DFT results

PBEsol run on orthorhombic Cu2GeSe3 (#44) (remark: without LO-TO splitting) finished: top zone-centre optical mode = 263 cm^-1
HSE06 run on CsCuPo (P4/nmm) finished: theoretical Eg = 0.98 eV
rVV10 run on HgI2Br (#1) finished: bulk elastic modulus = 14 GPa
r2SCAN run on LuSH (#194) (remark: without LO-TO splitting) finished: top zone-centre optical mode = 1262 cm^-1
HSE06 run on SrTbZn2Ga2 (#164) finished: volume per atom = 22.9 Å³/atom
rSCAN run on NbVAu2 (#123), +1.5% (110) biaxial strain, out-of-plane dimension fixed finished: electronic density of states near the Fermi level (within about 0.2 eV) = 1.109 states/eV per atom, average Fermi velocity = 3.434 10⁵ m/s
MVS run on KLiMgSe2 (#119) finished: conduction-band effective mass = 0.28 m_0
PET-OMat-S+D3(BJ) (machine-learned potential) run on Mg2CdZnTe4 (P-4m2) finished: lowest zone-center optical phonon frequency (negative if imaginary) = 29.30 cm^-1, average lattice thermal conductivity at 300 K = 4.006 W/mK, lattice thermal conductivity perpendicular to the c axis at 300 K = 4.391 W/mK, lattice thermal conductivity parallel to c (300 K) = 3.238 W/mK, direction-averaged lattice contribution to the thermal conductivity at 300 K with every element isotopically pure = 4.091 W/mK